{"compound": "elemental silver", "space_group": "Fm-3m", "system": "9 GPa", "method": "GGA-PBE", "mean density of states in a window of roughly ±0.2 eV centred on EF [states/eV per atom]": 0.260, "average Fermi velocity [10⁵ m/s]": 14.30}
{"compound": "NiPd", "space_group": "P-6m2", "method": "GGA-PBE", "mean density of states in a window of roughly ±0.2 eV centred on EF [states/eV per atom]": 2.030, "average Fermi velocity [10⁵ m/s]": 2.075, "degree of spin polarisation around EF [%]": -82.60, "max. atomic spin moment ms [Bohr magnetons]": 0.864}